Computed values

PET-OMat-S (machine-learned potential) gives MgScHf (P4/nmm) an energy of formation of 0.0 eV/atom.
GGA-PBEsol predicts that a neutral Co vacancy (next to 4 Al, 4 Co, 3 Ni and 1 Pt) in Co4PtNiAl2 (C2/m) (32-atom supercell, elemental reference states) has a defect formation energy of 1.4 eV.
Experiment gives GaS (P63/mmc) a = 3.585, c = 15.5 Å (hP8) and a density of 3.86 g/cm³ (hexagonal (lamellar)). rev-vdW-DF2 predicts that 2H-GaS has a lattice constant a of 3.605 Å, a lattice constant c of 15.40 Å, a density of 3.901 g/cm³, a mean distance to the nearest neighbour of 2.349 Å and a mean distance from Ga to its 4 nearest neighbours of 2.375 Å.
PBEsol+DMFT gives ordered Cs0.5Na1.5LaRuO6 (P-4m2) a largest lasting moment of a d shell in the paramagnet of 0.517 μB, a largest instantaneous moment of a d shell of 1.760 μB and a mass enhancement of the quasiparticles of 1.296.
LDA predicts that a free-standing 2D crystal of CaTlTeI (R3m) (1 layer thick) (remark: doubtful) has an electron affinity of 3.7 eV.
r²SCAN predicts that a neutral N vacancy (site 2 of 8) in YInAl6N8 (Pm) (32-atom supercell, elemental reference states) has a defect formation energy of 5.7 eV.
HSE gives a film, in (100) orientation, of BaPdSn3 (thickness: approx. 10 Å) (remark: doubtful) a density of states within about 0.2 eV of the Fermi level of 0.340 states/eV per atom.
r²SCAN gives an As-on-Te substitution in Ra2TeF2 (I4/mmm) (sublattice concentration 1/5) a lattice constant a of 4.471 Å, a lattice constant c of 14.51 Å and a change in volume per atom of -0.886 %.
SCAN+rVV10 gives a neutral O vacancy (site 3 of 4) in WTi2IrO8 (Cmm2) (24-atom simulation cell) a density of states within about 0.4 eV of the Fermi level of 0.098 states/eV per atom.
GGA-PBEsol predicts that the (110) surface of Hf5Fe4Al (P4/mmm) (8.8 Å film) has a density of states within about 0.2 eV of the Fermi level of 0.809 states/eV per atom, a spin polarisation near the Fermi level of -20.12 % and a largest spin moment on one atom of 0.636 μB.
r²SCAN predicts that SrNiZnGe2 (F222) has an elastic Debye temperature of 328.7 K.
r2SCAN+rVV10 gives a neutral Ti vacancy in Ta2TiO6 (P42/mnm) (36-atom cell, from the pure elements) a defect formation energy of 1.9 eV.
AM05 predicts that a CoPt5Ni4(110) slab (P4/mmm) (d_slab = 3.8 Å) has a net moment of 0.7 μB/atom.
vdW-DF2 gives Re substituting for Nb in 2H-NbS2 (P63/mmc) (25% Re) a density of states within about 0.4 eV of the Fermi level of 0.701 states/eV per atom.
r²SCAN gives Ti6WAl5 (Cmmm) a density of states within about 0.4 eV of the Fermi level of 0.766 states/eV per atom.
r2SCAN+SOC gives the neutral Y self-interstitial in YPd2Si (P6_3/mmc) (32-atom simulation cell) a density of states within about 0.4 eV of the Fermi level of 0.479 states/eV per atom.
HSEsol gives a Bi-on-Pb substitution in Pb2CdS2Se (I4/mmm) (sublattice concentration 1/10) a density of states within about 0.4 eV of the Fermi level of 0.154 states/eV per atom.
GGA-PBEsol gives a Mo2AsS2(010) slab (P2_1/m) (d_slab = 6.3 Å) a work function of 4.8 eV.
LDA gives a Re-on-Ge substitution in Zr3GeO8 (I-42m) (sublattice concentration 1/4) a theoretical widest gap near the Fermi level of 2.527 eV and a theoretical gap between filled and empty levels of 0.000 eV.
GGA-PBEsol gives a NbMoCr2C2(110) slab (P4mm) (d_slab = 8.6 Å) a work function of 4.7 eV.
HISS predicts that MgPbSnSe3 (P3m1) has a theoretical band gap of 0.7 eV.
r²SCAN predicts that La3NbBi5 (P6_3/mcm) has a volume of 30 Å³/atom.
r²SCAN gives a PtAu5Ag4(101) slab (P4/mmm) (d_slab = 11.3 Å) a surface energy of 1.2 J/m2.
HSE gives Cs2BiF6 (Fm-3m) a density of states within about 0.2 eV of the Fermi level of 0.522 states/eV per atom.
MS-B86bl predicts that ScSi2 (C2/c) has a density of states within about 0.4 eV of the Fermi level of 0.385 states/eV per atom.
SevenNet-l3i5 (machine-learned potential) predicts that a BaSr2FeO5(010) slab (Immm) (d_slab = 8.8 Å) has a surface energy of 1.3 J/m2.
r²SCAN predicts that the (001) surface of TiMoSi (Pnma) (4.0 Å film) has a density of states within about 0.2 eV of the Fermi level of 0.818 states/eV per atom.
r²SCAN predicts that a Sc-on-Ca substitution (next to 12 Au and 2 Ca) in Ca2Au3Bi (P6/mmm) (sublattice concentration 1/12) has a lattice constant a of 9.646 Å, a lattice constant c of 3.555 Å, a mean distance from the doped site to its 14 nearest neighbours of 3.185 Å and a change in volume per atom of -1.111 %.
PET-OMat-S (machine-learned potential) predicts that Au substituting for Ir in RuIr (I41/amd) (1 in 16) has a substitution energy of 1.3 eV.
HSE predicts that Cu2Al2SSe3 (C2) has a theoretical widest gap near the Fermi level of 2.461 eV and a theoretical gap between filled and empty levels of 2.461 eV.
r²SCAN gives the neutral Sn self-interstitial in Ti6Sn2O (P-3m1) (27-atom supercell, elemental reference states) a defect formation energy of 4.7 eV.
HSE predicts that a neutral N vacancy (site 2 of 3) in Ga6N3P2As (Pm) (24-atom simulation cell) has a density of states within about 0.4 eV of the Fermi level of 0.082 states/eV per atom.